r²SCAN with HSE06 band edges gives a vacancy on the oxygen sublattice (V_{O}) in tetragonal La2MoO6 [I41/acd, #142] (site 16e at 0.24 0 0.25) (remark: further charges may be stable) a trap level Et − Ev (+2/+1) of 2.84 eV and a trap depth Ec − Et (+2/+1) of 1.16 eV. r²SCAN+rVV10 with HSE06 band edges predicts that a substitutional arsenic impurity at the selenium site (As_{Se}) in tetragonal Se2Si [I4/mcm, #140] has a trap level Et − Ev (0/-1) of 1.56 eV and a trap depth Ec − Et (0/-1) of 0.94 eV.